formula & symmetry & case & theory & remark & frequency below which phonons carry 50% of the heat [THz] & phonon mean free path at 50% cumulative thermal conductivity [nm] \\
\hline
4H-SiC & P63mc & Sb on C's site, 4H polytype, hexagonal (h) C site, neutral, 1 unpaired electron, 1e20 defects/cm³, 300 K, relaxation-time approximation & r²SCAN + T-matrix and Boltzmann transport & this method missed its lab check; leaves out scattering by the defect's spin or reorientation & 2.6 & 790 \\